{"compound": "In3PAsSb", "space_group": "Imm2", "method": "PET-MAD-S 1.6+D3(BJ) (machine-learned potential)", "formation energy from the elements [eV per atom]": -0.3}
{"compound": "Al2In2SbAsP2", "space_group": "Pmm2", "system": "1 + 1 superlattice", "method": "PET-OMat-S (machine-learned potential)", "compression modulus [GPa]": 57}
{"compound": "BiSbS3", "system": "sheet, two layers, parallel, S over Bi", "method": "PBE+D3(BJ)", "a [angstrom]": 3.937, "mean distance to the closest neighbouring atom [angstrom]": 2.733, "thickness between the outermost atoms [angstrom]": 15.92, "interlayer separation d (center to center) [angstrom]": 9.358}
{"compound": "CoBr2", "system": "sheet, two layers, turned 180°, Br over a deeper Br", "method": "rev-vdW-DF2", "remark": "doubtful: the run may have ended in a false, metastable or unconverged electronic or spin state", "electron affinity χ [eV]": 6.0}
{"compound": "PbSnSTe", "space_group": "R3m", "method": "PBE", "formation energy from the elements [eV per atom]": -0.4}
{"compound": "AlInN2", "space_group": "I-42d", "method": "PBE", "a [angstrom]": 4.745, "unit-cell parameter c [angstrom]": 9.276, "ρ_calc [g/cm3]": 5.401, "mean distance to the closest neighbouring atom [angstrom]": 1.980, "mean separation ⟨d⟩ between aluminum and its 4 closest neighbors [angstrom]": 1.912}
{"compound": "GaInS2", "system": "sheet, two layers, parallel, S over In", "method": "PBEsol+D3(BJ)", "remark": "doubtful", "electron affinity χ [eV]": 4.9}
{"compound": "Nb2AlC MAX phase", "space_group": "P63/mmc", "method": "PBEsol", "DOS near E_F (about ±0.4 eV) [states/eV per atom]": 0.383}
{"compound": "Hf2Zr2NbVN6", "space_group": "P3m1", "system": "1 + 1 superlattice", "method": "HSE06", "remark": "not the ground state", "net spin moment [μB/atom]": 0.2}
{"compound": "carbon", "system": "sheet", "method": "WC", "calculated energy gap [eV]": 0.0}
{"compound": "Sb4S2TeSeI4", "space_group": "Pm", "system": "1 + 1 superlattice", "method": "PET-MAD-S 1.6+D3(BJ) (machine-learned potential)", "formation energy from the elements [eV per atom]": -0.5}
{"compound": "rhombohedral perovskite AlBiO3", "method": "PBEsol", "remark": "doubtful: it includes the strain energy of another functional's geometry", "formation energy from the elements [eV per atom]": -2.2}